Sc in place of Al paired with a vacancy of N at the 180° domain wall on (21-30) in wurtzite AlN, an IDB* with a kink every 2½ cells, whose step moves those kinks, charge +1, defect at (0.333, 0.667, 0) and (0.667, 0.333, 0) of the non-polar parent's cell, one defect per 82 Å² of wall by r2SCAN+rVV10 -> shortest bond of Sc (at its best place at the wall) 2.01 Å, Bader charge of Sc (at its best place at the wall) 1.79 e, shortest bond of Sc (in its preferred domain) 2.02 Å, Bader charge of Sc (in its preferred domain) 1.79 e